Simulation summary

Compound; Symmetry; Functional; Result
KFe(SeO4)2; C2/m, #12; r2SCAN+U; "electric field gradient Vzz at Se -6.00 ×10²¹ V/m²; η of the EFG at Se 0.28"
Ag3Mn4ZrO12; Im-3, #204; r2SCAN+U; "electric field gradient Vzz at Zr 0.00 ×10²¹ V/m²; electric field gradient Vzz at O -5.74 ×10²¹ V/m²; η of the EFG at O 0.98; magnitude of the O quadrupole coupling constant 3.55 MHz; highest pure quadrupole resonance frequency of oxygen 0.943 MHz"